{"formula": "hydroxyl-covered m-HfO2(001) bearing 7.6 bridging OH/nm²", "case": "ordered monolayer of the aminosilane C16H37NSi (O-H* + R-SiMe2(NMe2) → O-SiMe2R* + HNMe2, R = dodecyl), grafting density 2.53 molecules/nm², 2 per simulation cell", "xc": "BEEF-vdW on rev-vdW-DF2 geometries", "remark": "not checked against measurements", "reaction energy per molecule (from the uncoated surface and the gas, negative if favourable) [eV]": -1.30}
{"formula": "aqueous conversion of [Cu(H2PO2)(H2O)2] (T-shaped, singlet, ligand bound by 1 O) to [Cu(H2PO2)(H2O)] (linear, singlet, ligand bound by 1 O)", "case": "balanced by liquid water; ligand, in any protonation state: hypophosphite", "xc": "ωB97M-V/SMD//B3LYP-D4 with 12 explicit outer waters and a learned potential's vibrations", "remark": "not checked against measurements; unsure by about 10 kJ/mol", "standard Gibbs energy change at 25 °C [kJ/mol]": 1.0}